Calculated properties

DFT-r2SCAN run on PtGeS (space group Pca2_1) finished: polycrystalline shear wave velocity = 2.986 km/s, θ_D from elastic constants = 383.3 K
DFT-PBEsol run on ordered LiIn0.5Ga0.5Se2 (space group I-42m) (remark: doubtful) finished: polycrystalline shear wave velocity = 1.624 km/s, θ_D from elastic constants = 187.4 K
DFT-PBEsol run on ordered RuAs1.5P0.5 (space group Pm) finished: polycrystalline shear wave velocity = 3.911 km/s, θ_D from elastic constants = 511.4 K
PET-OMat-S (machine-learned potential) run on Ag2CuSnTe4 (space group Ama2) finished: polycrystalline shear wave velocity = 1.313 km/s, θ_D from elastic constants = 139.6 K
DFT-r2SCAN run on ordered Al0.5In0.5N (space group P3m1) finished: polycrystalline shear wave velocity = 3.875 km/s, θ_D from elastic constants = 548.3 K
DFT-r2SCAN run on SnAlFe (space group I4mm), on the lattice of FeAlGe finished: polycrystalline shear wave velocity = 3.591 km/s, θ_D from elastic constants = 509.7 K
DFT-PBEsol run on Cu5Ni4 (space group I4/mmm) finished: polycrystalline shear wave velocity = 2.818 km/s, θ_D from elastic constants = 425.1 K
DFT-PBEsol run on CrCo4Ga3 (space group P4/mmm) finished: polycrystalline shear wave velocity = 2.891 km/s, θ_D from elastic constants = 429.5 K